{"compound": "α-cristobalite SiO2(101) with 4.9 single silanols per nm²", "system": "reaction O-Sn(NMe2)3* + N2H4 → O-Sn(NMe2)2(NHNH2)* + HNMe2 (co-reactant's ligand exchange; following O-H* + Sn(NMe2)4 → O-Sn(NMe2)3* + HNMe2; the grafted Sn is bonded to one O of the surface), 1.63 nm² cell", "method": "RPBE//r2SCAN+rVV10", "remark": "not checked against measurements", "adsorption energy E_ads of the reactant (negative = exothermic) [eV]": 0.00, "E(separated products) − E(separated reactants) [eV]": -0.24, "energy of reaction ΔE_r at the most favourable site studied (reactants and products both separated) [eV]": -0.28, "energy of reaction with all products still adsorbed, relative to the isolated reactants [eV]": 0.03, "ΔE_des (gaseous product) [eV]": -0.27}